First-principles data

According to r2SCAN+rVV10, the (101) surface of CdIn2SnAs4 [I-42m] (ending in As over In, As and Sn and, on the other side, ending in Cd over As) has a mean surface energy of 0.96 J/m² and a mean tensile surface stress averaged over directions of 0.6 N/m.
According to DFT-r2SCAN, the (111) surface of YbCd [Pm-3m] (ending in Yb over Cd and, on the other side, ending in Cd over Yb) has a mean surface energy of 0.93 J/m² and a mean tensile surface stress averaged over directions of 0.3 N/m.
According to DFT-r2SCAN, the (001) surface of Rh2CrSn [I4/mmm] (ending in CrSn over 2 Rh and, on the other side, ending in 2 Rh over CrSn) has a mean surface energy of 2.09 J/m² and a mean tensile surface stress averaged over directions of 1.1 N/m.
According to DFT-r2SCAN, a (021) slab of Dy3Fe2Si3 (dysprosium iron silicide) [Cmcm] (top layer Si, then Dy and, on the other side, top layer Si, then DyFe) has a mean surface energy of 1.43 J/m² and a mean tensile surface stress averaged over directions of 0.6 N/m.
According to DFT-r2SCAN, the (01-12) surface of Zr2CO [R3m] (ending in Zr over C, Zr and O and, on the other side, ending in O over Zr) has a mean surface energy of 1.84 J/m² and a mean tensile surface stress averaged over directions of -0.1 N/m.
At the DFT-r2SCAN level, a (001) slab of intermetallic CaRuZn [Imma] (top layer 2 Zn, then Ca and, on the other side, top layer Ca, then 2 Ru) shows a mean surface energy of 1.22 J/m² and a mean tensile surface stress averaged over directions of 1.9 N/m.
According to DFT-r2SCAN, a (011) slab of Ti3CN2 [Immm] (top layer N, then Ti and N and, on the other side, top layer Ti, then C) has a mean surface energy of 2.81 J/m² and a mean tensile surface stress averaged over directions of 0.8 N/m.
At the r2SCAN+rVV10 level, a (001) slab of ordered HgTe0.5S0.5 [P-4m2] (top layer half a layer of Hg, then S and, on the other side, top layer half a layer of Hg, then Te) shows a mean surface energy of 0.24 J/m² and a mean tensile surface stress averaged over directions of 0.2 N/m.
According to r2SCAN+rVV10, the (101) surface of In3Se2 [Fdd2] (ending in Se over 2 In and, on the other side, ending in In over Se) has a mean surface energy of 0.41 J/m² and a mean tensile surface stress averaged over directions of 0.1 N/m.
At the DFT-r2SCAN level, a (001) slab of intermetallic V4MoFe [P4/mmm] (top layer Fe, then V and, on the other side, top layer V, then V and Mo) shows a mean surface energy of 2.81 J/m² and a mean tensile surface stress averaged over directions of 1.0 N/m.
According to r2SCAN+rVV10, a (132) slab of MgHg2Se3 (magnesium mercury selenide) [Imm2] (top layer MgHg2Se3, then MgHg2Se3) has a mean surface energy of 0.40 J/m² and a mean tensile surface stress averaged over directions of 0.3 N/m.
At the DFT-r2SCAN level, the (100) surface of BaGa2O3S [Imm2] (ending in Ba2O2 over Ga2S and, on the other side, ending in Ga2S over 2 O) shows a mean surface energy of 0.91 J/m², a filled surface states above valence top of 0.31 eV, an empty surface states below conduction bottom of 0.15 eV and a mean tensile surface stress averaged over directions of 0.6 N/m.
According to DFT-r2SCAN, the (11-21) surface of Nd3BeCrS7 [P63] (ending in Nd over S and 2 S and, on the other side, ending in S over NdBeS2) has a mean surface energy of 0.69 J/m² and a mean tensile surface stress averaged over directions of 0.6 N/m.
According to DFT-r2SCAN, a (001) slab of Ba2Mn3As2O2 [I4/mmm] (top layer half a layer of Ba, then MnO2 and, on the other side, top layer half a layer of Ba, then As) has a mean surface energy of 0.86 J/m² and a mean tensile surface stress averaged over directions of 0.7 N/m.
According to DFT-r2SCAN, the (110) surface of WBe12 [I4/mmm] (ending in 2 Be over 2 Be and 2 Be and, on the other side, ending in 2 Be over 2 Be and WBe2) has a mean surface energy of 2.46 J/m² and a mean tensile surface stress averaged over directions of 2.4 N/m.
According to DFT-r2SCAN, a (100) slab of Mg2B25 (magnesium boride) [P-4n2] (top layer Mg2B, then 2 B and, on the other side, top layer 2 B, then 2 B and B) has a mean surface energy of 2.70 J/m² and a mean tensile surface stress averaged over directions of 1.1 N/m.
At the r2SCAN+rVV10 level, the (001) surface of Zn2Sn2SbP3 [C2] (ending in Sb over Zn and, on the other side, ending in Zn over P) shows a mean surface energy of 0.89 J/m² and a mean tensile surface stress averaged over directions of 1.6 N/m.
According to DFT-r2SCAN, the (100) surface of Mg8Pd2Zn [C2/m] (ending in Mg over Zn and, on the other side, ending in Mg over Mg and MgPd) has a mean surface energy of 0.91 J/m² and a mean tensile surface stress averaged over directions of 1.0 N/m.
At the DFT-r2SCAN level, a (101) slab of CuAlSeS [I2_12_12_1] (top layer S, then Al and, on the other side, top layer Cu, then Se) shows a mean surface energy of 0.51 J/m² and a mean tensile surface stress averaged over directions of 0.1 N/m.
According to DFT-r2SCAN, a (011) slab of intermetallic CaLaIr2Ga [Imm2] (top layer half a layer of Ga, then Ir and Ca and, on the other side, top layer half a layer of Ga, then Ir and La) has a mean surface energy of 1.16 J/m² and a mean tensile surface stress averaged over directions of 0.5 N/m.
At the DFT-r2SCAN level, the (0001) surface of ScHfAu2Ga2 [P-6m2] (ending in Au over Ga and, on the other side, ending in Sc over Au) shows a mean surface energy of 1.28 J/m² and a mean tensile surface stress averaged over directions of 0.2 N/m.
At the DFT-r2SCAN level, a (001) slab of intermetallic Ti8PdZn3 [P4/mmm] (top layer Ti, then Ti and Pd and, on the other side, top layer Zn, then Ti, Ti, Zn, Ti and Ti) shows a mean surface energy of 1.85 J/m² and a mean tensile surface stress averaged over directions of 2.6 N/m.
According to DFT-r2SCAN, the (001) surface of YMn2Si2 [I4/mmm] (ending in Y over Si and, on the other side, ending in Si over 2 Mn) has a mean surface energy of 1.91 J/m² and a mean tensile surface stress averaged over directions of -0.1 N/m.
At the DFT-r2SCAN level, a (001) slab of Bi3PtO7 (bismuth platinum oxide) [C222_1] (top layer Bi2O3, then 2 O and, on the other side, top layer 2 O, then BiPt) shows a mean surface energy of 0.65 J/m² and a mean tensile surface stress averaged over directions of 1.0 N/m.